With HSE, we obtain for a phosphorus atom occupying a sulfur lattice site (PS) (5-fold site) in RhCo₈S₈ (I4/mmm) (1/16 substitution) a substitution energy of -0.27 eV.

With HSE, we obtain for the (100) surface of Rb2VCl3F (Immm) (4.2 Å film) (remark: not the ground state) a theoretical band gap of 3.25 eV.

With vdW-DF2, we obtain for Rb₃TcO₄ (I-42m) a mean electron effective mass of 1.44 electron masses.

Calculations on the (110) surface of CaY8 (I4/mmm) (15.0 Å film) with r²SCAN yield a work function of 2.75 eV.

With GGA-PBEsol, we obtain for the (110) surface of CrMn2Ni (P4/mmm) (6.1 Å film) (remark: doubtful) a mean distance to the nearest neighbour of 2.410 Å, a distance between the film's outermost nuclei of 4.203 Å and a shortest distance between two atoms of 2.370 Å.

With r²SCAN, we obtain for Nb₉Pd₂₅Au₂ (Cm) (near pair) a density of states within about 0.4 eV of the Fermi level of 0.497 states/eV per atom.

With AM05, we obtain for AuInCr4S8 (F-43m) a theoretical gap between filled and empty levels of 0.000 eV.

With r²SCAN, we obtain for a hafnium atom occupying a zirconium lattice site (HfZr) in C15 ZrCo₂ (Fd-3m) (1/8 substitution) a lattice constant a of 6.835 Å, a mean distance from the doped site to its 16 nearest neighbours of 2.857 Å and a change in volume per atom of -0.228 %.